First-principles data

Q: What does HSE06 on r²SCAN geometries give for the 90° Shockley partial in AlP in F-43m (Burgers vector 1/6⟨112⟩, line along ⟨110⟩, glide plane (111), core structure: glide set, with the single-period reconstruction, dipole array with cores 19 Å apart) (remark: not checked against measurements; the cell has little or no gap, so it may not be converged)?
A: The total energy per unit length of dislocation line, E$_{core}$ + E$_{el}$ + E$_{SF}$, Al/P core average is 0.720 eV/Å.

Task: estimate the r2SCAN result for the a-type threading dislocation in aluminium nitride in P6$_3$mc (Burgers vector 1/3⟨11-20⟩, line along [0001], glide plane (1-100), core structure: open 10 ring, dipole array with cores 18 Å apart) (remark: not checked against measurements).
Answer: total dislocation energy per unit length, core plus elastic 2.814 eV/Å, pre-logarithmic factor of the dislocation elastic energy 0.867 eV/Å and dislocation excess volume per unit length 4.0 Å³/Å

Task: estimate the HSE06 on r²SCAN geometries result for the 1/2⟨110⟩{001} edge dislocation in carborundum in F-43m (Burgers vector 1/2⟨110⟩, line along ⟨110⟩, glide plane (001), core structure: 5/7 ring, dipole array with cores 15 Å apart) (remark: not checked against measurements; the crystal between the cell's cores is strongly sheared).
Answer: dislocation line energy (core + elastic), average of the C and Si cores 2.494 eV/Å

Q: What does HSE06 on r²SCAN geometries give for the 1/2⟨110⟩{001} edge dislocation in gallium monoarsenide in F-43m (Burgers vector 1/2⟨110⟩, line along ⟨110⟩, glide plane (001), core structure: 5/7 ring, dipole array with cores 20 Å apart) (remark: not checked against measurements; the crystal between the cell's cores is strongly sheared)?
A: The dislocation line energy (core + elastic), average of the As and Ga cores is 1.050 eV/Å.

Q: What does dielectric-dependent r²SCAN hybrid on r²SCAN geometries give for the perfect 0° (screw) dislocation in gallium monophosphide in F-43m (Burgers vector 1/2⟨110⟩, line along ⟨110⟩, core structure: glide set, reconstructed with a double period, dipole array with cores 19 Å apart) (remark: not checked against measurements)?
A: The total dislocation energy per unit length, core plus elastic is 0.937 eV/Å.

Task: estimate the HSE06 on r²SCAN geometries result for the 1/2⟨110⟩{001} edge dislocation in gallium(III) antimonide in F-43m (Burgers vector 1/2⟨110⟩, line along ⟨110⟩, glide plane (001), core structure: 5/7 ring, dipole array with cores 22 Å apart) (remark: not checked against measurements; the cell has little or no gap, so it may not be converged; an electronic state is unsure; the crystal between the cell's cores is strongly sheared).
Answer: dislocation line energy (core + elastic), average of the Ga and Sb cores 0.848 eV/Å

Task: estimate the dielectric-dependent r²SCAN hybrid on r²SCAN geometries result for the 1/2⟨110⟩{001} edge dislocation in carbon in Fd-3m (Burgers vector 1/2⟨110⟩, line along ⟨110⟩, glide plane (001), core structure: 5/7 ring, dipole array with cores 12 Å apart) (remark: not checked against measurements; the crystal between the cell's cores is strongly sheared).
Answer: total dislocation energy per unit length, core plus elastic 3.480 eV/Å

Task: estimate the r2SCAN result for the perfect dislocation with an angle of 60° between Burgers vector and line direction in cadmium(II) telluride in F-43m (b = 1/2⟨110⟩, line direction ⟨110⟩, slip plane (111), lowest-energy core found, periodic dislocation dipole, core separation 22 Å) (remark: not checked against measurements; a split core, whose energy depends on the cell).
Answer: dislocation line energy (core + elastic), average of the Cd and Te cores 0.537 eV/Å